Calculated properties

[r²SCAN+rVV10] clean diamond C(100)(2×1), symmetric-dimer reconstruction, surface C atom (bonded to 3 C, and to O of the adsorbate; 0.1 Å above the adsorbate-free surface's top heavy atom) beside intact adsorbed acetylacetone (enol), adsorbed at an areal density of 0.99/nm² (remark: at best metastable, as a reacted form is lower): shortest bond length C-C = 1.51 Å, longest bond length C-C = 1.65 Å, bond length C-O (to the adsorbate) = 1.43 Å
[r²SCAN+rVV10] trimethylsilylated α-cristobalite SiO2(101) (2.4 OSiMe3/nm², 2.4 OH/nm²), C atom (in a molecule with no bond to the surface; bonded to 3 C) of intact adsorbed benzaldehyde, adsorbed at an areal density of 0.61/nm² (remark: one of several forms of this termination; at best metastable, as a reacted form is lower): shortest bond length C-C = 1.40 Å, longest bond length C-C = 1.46 Å, height above the adsorbate-free surface's top heavy atom = 0.0 Å
[r²SCAN+rVV10] clean GaN(10-10) surface, C atom (bonded to 3 C) of intact adsorbed Pt(MeCp)Me3, adsorbed at an areal density of 1.01/nm² (remark: partly dissociated, with a bond stretched by over 18%; at best metastable, as a reacted form is lower): shortest bond length C-C = 1.40 Å, longest bond length C-C = 1.49 Å, height above the adsorbate-free surface's top heavy atom = 3.0 Å
[r²SCAN+rVV10] clean (010)-oriented NiSi surface (Pnma convention, b shorter than a and c), C atom (bonded to 3 C and O) of intact adsorbed tBuOH, adsorbed at an areal density of 0.89/nm² (remark: the thin slab distorts; the surface is metastable, as it has a lower form): shortest bond length C-C = 1.51 Å, longest bond length C-C = 1.52 Å, bond length C-O = 1.52 Å, height above the adsorbate-free surface's top heavy atom = 3.0 Å